First-principles data

Within ωB97M-V//ωB97X-D3(BJ), gaseous TiF2Cl (name: chlorodifluorotitanium) is found to have a first vertical ionization energy of 9.73 eV. gaseous TiCl3(NHtBu) (name: (tert-butylamido)trichlorotitanium) was studied in PBE0-D3(BJ)//ωB97X-D3(BJ) (remark: not checked against measurements), where its first vertical ionization energy equals 9.33 eV, its E(neutral) − E(anion) with both at the neutral equilibrium geometry equals 1.64 eV, its electron affinity E(optimized neutral) − E(optimized anion) equals 2.16 eV and its vertical photodetachment energy of the anion equals 2.56 eV. gaseous TaOF2 (name: difluorooxotantalum) was studied in CCSD(T)//ωB97X-D3(BJ) (remark: not checked against measurements), where its first vertical ionization energy equals 9.45 eV, its adiabatic ionization energy (AIE) equals 8.97 eV, its E(neutral) − E(anion) with both at the neutral equilibrium geometry equals 1.84 eV, its electron affinity E(optimized neutral) − E(optimized anion) equals 1.89 eV and its vertical photodetachment energy of the anion equals 1.94 eV. Within B2GP-PLYP-D3(BJ)//ωB97X-D3(BJ), gaseous SiH(NH2)2 (name: diamidohydridosilicon) (remark: not checked against measurements) is found to have a first vertical ionization energy of 7.22 eV, an adiabatic ionization energy (AIE) of 5.80 eV, an E(neutral) − E(anion) with both at the neutral equilibrium geometry of -0.02 eV, an electron affinity E(optimized neutral) − E(optimized anion) of 0.69 eV and a vertical photodetachment energy of the anion of 1.60 eV.